Calculated properties

Formula; Symmetry; Theory; Remark; Average volume per atom [A^3/atom]
Sc3Se2S; Immm; r2SCAN+SOC; -; 20
Sc3AlO; Pmmm; r²SCAN; -; 17
TaSn3TeS5Se2; Pm; r2SCAN+rVV10; -; 25
YScTi2V2Ir4; C222; GGA-PBEsol; doubtful: it relaxed to a cell whose proportions differ from the given one's by over 8%; 18
IrPTe; Pmn21; GGA-PBEsol; -; 19
Mg2GeSe4; Fd-3m; GGA-PBEsol; -; 23
Ba2SiS5; Cm; r²SCAN; -; 27
Zr8C2SO; C2/m; GGA-PBEsol; -; 17